DFT results

We ran r2SCAN+rVV10 on orthorhombic VCl₂ (space group Pmma) and found that its calculated bandgap is 2.1 eV.
We ran r2SCAN on NaRuO2 (space group P-1) (no spin) and found that its crystal density is 6.10 g/cm^3 and its cohesion energy is 4.60 eV atom⁻¹.
When monoclinic Gd₂MnFeC₄ (space group Pm) is calculated with r2SCAN, the crystal density is 7.66 g/cm^3, the E_compound − E_competing phases is 12 meV per atom, the cohesion energy is 6.07 eV atom⁻¹ and the DOS(EF) is 0.42 per eV per atom.
When orthorhombic MgNiIn₂ (space group Cmcm) is calculated with r2SCAN, the bulk modulus B0 is 77 GPa.
When RbLu2ScO5 (space group R3m) is calculated with G0W0@r2SCAN (with r2SCAN's spin-orbit coupling added), the calculated lowest direct G₀W₀ quasiparticle gap including SOC is 4.88 eV and the calculated G₀W₀+SOC gap difference Eg(direct) − Eg(fundamental) is 0.00 eV.
When Tl2WO4 (hexagonal) is measured, the density is 7.854 g/cm³. We ran r2SCANh on Tl2WO4 (space group Fd-3m) and found that its calculated smallest valence-to-conduction band separation at the same k-point is 2.71 eV, its calculated band gap with SOC is 2.48 eV, its crystal density is 8.11 g/cm^3 and its E_compound − E_competing phases is 40 meV per atom.
When cubic KNa₂Tl (space group Fm3̄m) is calculated with r2SCAN, the mean atomic volume is 34 Å³/atom.
When cubic LiNiGe (space group F4̄3m) is calculated with r2SCAN, the heat of formation is -0.1 eV atom⁻¹.